Simulation summary

r2SCAN gives interstitial Au in β-Si3N4 (P63/m) (charge +1) an average Bader charge of 3 N atoms 2.4 Å from the defect center of -2.20 e, an average Bader charge of 3 Si atoms 2.7 Å from the defect center of 3.07 e, an average Bader charge of 6 N atoms 2.9 Å from the defect center of -2.29 e and an average Bader charge of 3 Si atoms 3.1 Å from the defect center of 3.08 e.